r2SCAN+rVV10 predicts that monoclinic K$_{3}$BiBr$_{3}$Cl$_{3}$ [#7] has a volume of 33 Å3/atom.
r2SCAN+U+rVV10 gives orthorhombic Co$_{2}$CrBr$_{6}$ [#34] a volume of 24 Å3/atom.
r2SCAN+rVV10 predicts that orthorhombic CsYMgTe$_{2}$S [#63] has a volume of 33 Å3/atom.
r2SCAN+U gives rhombohedral MnFe$_{2}$TcO$_{6}$ [#155] a volume of 11 Å3/atom.